Simulation summary

1. Al1 In8 (I4/mmm): mBEEF energy of formation 0.05 eV/atom
2. NbCrPt6 (P-6m2): DFT (LDA) (remark: doubtful: it includes the strain energy of another functional's geometry) energy of formation -0.38 eV/atom